[WC] ordered BaPdSe0.5S1.5 (Pm, no. 6): ΔE_mix vs. Cmcm BaPdS2 and Cmcm BaPdSe2 = 4.521 meV/atom